| formula | space group | theory | bulk elastic modulus [GPa] |
|---|---|---|---|
| GaB$_{5}$N$_{6}$ | P$\bar{6}$2m | r2SCAN+rVV10 | 139 |